triclinic Rb₂TeSeS₄ (space group P1), under uniaxial strain of -1.2% in the [001] direction / HSE06 hybrid DFT / theoretical smallest direct gap 2.102 eV / hole mass (harmonic mean over directions) 1.586 m_e / energy relative to the unstrained cell 0.148 meV/atom / uniaxial stress, positive in tension -0.135 GPa
MgS2 (space group Pa-3) / DFT-LDA / theoretical smallest direct gap 2.395 eV